| formula | space group | method | remark | magnetization M [μ_B/atom] |
|---|---|---|---|---|
| CdZn15Ge16P32 | I-4 | r2SCAN | - | 0.0 |
| Ca4Ti3SnSi4O20 | P-1 | HSE06 | - | 0.0 |
| WC-type ZrS | P-6m2 | r2SCAN | - | 0.0 |
| orthorhombic Ge1 La1 Rh1 | Pnma, No. 62 | r2SCAN | - | 0.0 |
| rhombohedral In2 Mg1 N2 | R3̄m, No. 166 | r2SCAN | - | 0.0 |
| tetragonal Al1 Cu1 Mg30 O32 | P4/mmm, No. 123 | r2SCAN | - | 0.0 |
| orthorhombic Ru2 W1 | Cmcm, No. 63 | r2SCAN | - | 0.0 |
| triclinic Mo1 O56 P16 Zr7 | P1̄, No. 2 | PBE0 | the magnetic order is undecided | 0.0 |
| orthorhombic F19 Fe10 O1 | Amm2, No. 38 | r²SCAN+U+rVV10 | - | 0.0 |
| monoclinic As1 Cd1 Sb1 Sn1 | Cc, No. 9 | HSE06+D3 | - | 0.0 |
| rhombohedral calcium zirconium borate | R3̄, No. 148 | HSE06 | - | 0.0 |
| tetragonal Co4 Ga1 Mn3 | I4/mmm, No. 139 | r2SCAN | - | 1.8 |
| orthorhombic Ca1 S4 Sr3 | Cmmm, No. 65 | r2SCAN | - | 0.0 |
| orthorhombic Au1 Ge4 K3 | Pmmn, No. 59 | r2SCAN | - | 0.0 |
| rhombohedral C2 Ca1 O6 Rb2 | R3̄m, No. 166 | r2SCAN | - | 0.0 |
| Pt4Cu3Al | I4/mmm | r2SCAN | - | 0.0 |